First-principles data

We ran HISS on a substitutional nitrogen impurity (N_O) in an amorphous oxide of In and Ga in the atomic ratio 3:1 (site: O, original bonds: O–Ga 1.93 Å, O–Ga 1.93 Å, O–In 2.13 Å) (remark: a learned potential made the glass; not checked against measurements, and a related check on crystals missed; one site in one model) and found that its energy change on filling the oxygen vacancy from ½N₂ (charge 0 before and -1 after, Fermi level at the conduction band edge, negative if favourable) is 0.18 eV and its energy change on filling the oxygen vacancy from ½N₂ (charge +2 before and -1 after, Fermi level at the conduction band edge, negative if favourable) is 0.86 eV.
We ran HSE06 on r²SCAN geometries on an In atom (bonded to 5 O; 3.78 Å from the defect) at an O vacancy holding one H (charge +1; as H on metal; the missing O was bonded to 1 In, 1 Ga and 1 Zn; nearest metals Ga at 1.8 Å, In at 2.3 Å, Zn at 2.6 Å, Ga at 3.3 Å and Zn at 3.5 Å) in a-In–Ga–Zn–O with cation ratio In:Ga:Zn = 2:1:1 (remark: such values missed their lab check, which had only other elements; a learned potential made the glass) and found that its ¹¹⁵In quadrupole coupling C_Q (eQV_zz/h) is 195 MHz.
When an O atom (bonded to 1 In, 1 Ga and 1 Zn; 4.00 Å from the defect) at interstitial H (charge +1; as a hydroxyl; nearest metals In at 2.6 Å, Zn at 2.6 Å, In at 2.6 Å, In at 2.6 Å and In at 2.7 Å) in amorphous In-Ga-Zn oxide (In:Ga:Zn = 5:1:3) is calculated with r²SCAN (remark: such values missed their lab check; a learned potential made the glass), the ¹⁷O C_Q is 5.51 MHz and the quadrupolar asymmetry is 0.85.
When a Ga atom (bonded to 4 O; 3.17 Å from the defect) at an O vacancy (charge +2; the missing O was bonded to 1 Ga and 2 Zn; nearest metals Ga at 1.8 Å, Zn at 2.1 Å, Zn at 2.2 Å, Ga at 3.2 Å and Zn at 3.5 Å) in amorphous Ga-Zn mixed oxide with a molar Ga-to-Zn ratio of 1:1 is calculated with HSE06 on r²SCAN geometries (remark: such values missed their lab check; a learned potential made the glass), the ⁷¹Ga C_Q is 32.3 MHz.
When In on Si's site in beta-Si3N4 (P63/m) (charge -3, In relaxed off the site, like an interstitial beside a vacancy, no free-carrier scattering, 1e20 defects/cm³, averaged over directions) is calculated with HSE06 (partly with r²SCAN force constants) + T-matrix and Boltzmann transport (remark: the same calculation in r2SCAN missed its lab check on dopants that give free carriers; the defect's scattering is probably a little low; this method makes the pure crystal's conductivity far too high), the lattice thermal conductivity at 300 K with defect scattering from force-constant changes only is 86.4 W/(m·K).
We ran scalar-relativistic PBE0 on a free pair of neutral selenium and indium atoms (classical trajectories on the repulsive branch of the lowest potential curve found, at the stated c.m. energy) (remark: not checked against measurements) and found that its σ_m at 100 eV is 4.67 Å², its σ_m at 300 eV is 3.00 Å², its σ_m at 1000 eV is 1.69 Å² and its σ_m at 3000 eV is 0.881 Å².
We ran B3LYP-D4/C-PCM with no outer waters on aqueous [Co(SO3)(H2O)5] (octahedral, quartet, ligand bound by 1 O; ligand, in any protonation state: sulfite) and found that its Co–O(ligand) distance is 2.072 angstrom, its shortest Co–OH2 bond length is 2.128 angstrom and its d_max(Co–OH2) is 2.154 angstrom.
We ran r²SCAN+rVV10 on the reaction O-H* + HfCl4 → O-HfCl3* + HCl at a full inhibitor layer of tris(dimethylamino)(methyl)silane (bound by SiMe(NMe2)3 + H* → SiC5H15N2* + C2H7N; 1.4 per nm²) on amorphous SiO₂ with 4.1 OH/nm² (lateral cell area: 1.45 nm²) (remark: not checked against measurements; one patch of a glass that a learned potential made; the slab has a lower form) and found that its transition-state energy referenced to the reactants at infinite separation is -0.10 eV, its ΔE‡ (from the adsorbed state) is 0.75 eV, its TS energy on the inhibited surface relative to that on the uninhibited surface, each at its best site is 0.63 eV, its ΔE, separated reactants → adsorbed products is -0.12 eV and its reaction energy from the separated reactants to the separated products is 0.20 eV.